Computed values

MoTaNaO6 in R3; r2SCAN; theoretical Kane energy EP of the lowest direct interband transition: 0.07 eV
ordered SbOI0.5Cl0.5 in C2/m; r2SCAN; theoretical Kane energy EP of the lowest direct interband transition: 0.00 eV
HfSb2O6 in P3; r2SCAN; theoretical Kane energy EP of the lowest direct interband transition: 1.25 eV
alpha-molybdenum ditelluride; r2SCAN+D4; theoretical Kane energy EP of the lowest direct interband transition: 1.43 eV
Ba3Al2Te6 in C2/c; r2SCAN+rVV10; theoretical Kane energy EP of the lowest direct interband transition: 0.00 eV
SnAs2Te3I2 in R-3m; r2SCAN+rVV10; theoretical Kane energy EP of the lowest direct interband transition: 0.63 eV
KAg3O2 in Ibam; r2SCAN; theoretical Kane energy EP of the lowest direct interband transition: 0.00 eV
sulvanite-type copper tantalum sulfide; r2SCAN+rVV10; theoretical Kane energy EP of the lowest direct interband transition: 0.03 eV